DFT results

* Sn5Se7 (C2/m): PBEsol crystallographic density D$_{x}$ 6.11 g/cm³, energy above the convex hull of competing phases 17 meV/atom, Fermi-level density of states 0.24 per eV per atom
* SbSe$_{2}$ (C2/m): r²SCAN+rVV10 crystallographic density D$_{x}$ 5.62 g/cm³, energy above the convex hull of competing phases -2 meV/atom, crystal binding energy relative to isolated atoms 2.96 eV atom⁻¹
* SrMo$_{2}$O$_{4}$ (I4$_{1}$/amd): r²SCAN+U crystallographic density D$_{x}$ 5.64 g/cm³, energy above the convex hull of competing phases 46 meV/atom
* Fe$_{2}$Co$_{3}$Ge (Immm): r2SCAN crystallographic density D$_{x}$ 8.62 g/cm³, energy above the convex hull of competing phases 4 meV/atom, crystal binding energy relative to isolated atoms 4.77 eV atom⁻¹, Fermi-level density of states 0.19 per eV per atom
* HfTi$_{4}$N$_{4}$ (I4/m): PBEsol crystallographic density D$_{x}$ 7.31 g/cm³, energy above the convex hull of competing phases 44 meV/atom, Fermi-level density of states 0.47 per eV per atom
* SrMg31Ru32P32 (Cm): r2SCAN crystallographic density D$_{x}$ 5.95 g/cm³, energy above the convex hull of competing phases 27 meV/atom, crystal binding energy relative to isolated atoms 4.48 eV atom⁻¹, Fermi-level density of states 0.41 per eV per atom
* Zn$_{16}$Ti$_{16}$O$_{47}$Te (P1), spin polarization neglected: r²SCANh crystallographic density D$_{x}$ 5.30 g/cm³
* Zr35Ti36NiAl36 (R-3m): r2SCAN crystallographic density D$_{x}$ 4.96 g/cm³, energy above the convex hull of competing phases 52 meV/atom, crystal binding energy relative to isolated atoms 5.00 eV atom⁻¹, Fermi-level density of states 0.88 per eV per atom